Simulation summary

Y2PtN2 [I4/mmm], neutral N vacancy, 25-atom cell by PBEsol -> density of states within about 0.4 eV of the Fermi energy 0.180 states/eV per atom
WMoGe4, (110) film, about 9 Å thick, with Ta for the outermost Mo by PBEsol -> avg. NN distance r_NN 2.613 angstrom, thickness between the outermost atoms 7.220 angstrom, substituent–host NN distance in the slab 2.651 angstrom